Simulation summary

## Pt5P2 (C2/c), (001) surface, 11.0 Å film
HSE06 results
remark: doubtful: it includes the strain energy of another functional's geometry
E_surf: 1.62 J m⁻²

## K2IrCl2Br4 (No. 12), (001) face, film 11.7 angstroms in thickness
r2SCAN results
E_surf: 0.09 J m⁻²

## Y2SnC (P63/mmc), (10-10) surface, 12.4 Å film
PBEsol results
E_surf: 1.44 J m⁻²

## Cd2ZnSSe2 (P3m1), (11-20) surface, 6.2 Å film
PBEsol results
E_surf: 0.40 J m⁻²

## HfTaCN (No. 166), (11-20) face, film 7.9 angstroms in thickness
PET-MAD-S 1.6 (machine-learned potential) results
E_surf: 3.21 J m⁻²

## V4Mo5 (No. 139), (110) face, film 6.5 angstroms in thickness
r2SCAN results
E_surf: 2.98 J m⁻²

## Mn2Fe5Al (No. 139), (100) face, film 5.8 angstroms in thickness
PBEsol results
remark: doubtful
E_surf: 2.87 J m⁻²

## SrCaSn (No. 216), (110) face, film 8.2 angstroms in thickness
PET-OMAD-S (machine-learned potential) results
E_surf: 0.56 J m⁻²

## vanadium monoxide (No. 129), (100) face, film 12.6 angstroms in thickness
LDA results
remark: doubtful: it includes the strain energy of another functional's geometry
E_surf: 1.31 J m⁻²

## BaMg2P2O8 (No. 147), (10-11) face, film 8.0 angstroms in thickness
r2SCAN results
E_surf: 0.47 J m⁻²

## zinc bromide (No. 122), (110) face, film 8.2 angstroms in thickness
LDA results
remark: doubtful: it includes the strain energy of another functional's geometry
E_surf: 0.38 J m⁻²

## Ca4In2O (No. 141), (110) face, film 8.6 angstroms in thickness
HSE06 results
remark: doubtful: it includes the strain energy of another functional's geometry
E_surf: 0.80 J m⁻²

## Hf2Rh2In (No. 127), (100) face, film 11.3 angstroms in thickness
r2SCAN results
E_surf: 1.82 J m⁻²

## MgZrO3 (R-3), (11-20) surface, 10.7 Å film
OFR2 results
remark: doubtful: it includes the strain energy of another functional's geometry
E_surf: 1.67 J m⁻²

## Ag2ZnF5 (Cmcm), (001) surface, 5.3 Å film
MS-B86bl results
remark: doubtful: it includes the strain energy of another functional's geometry
E_surf: 0.15 J m⁻²

## UAu2 (P6/mmm), (10-10) surface, 16.6 Å film
PBEsol results
remark: not the ground state
E_surf: 1.69 J m⁻²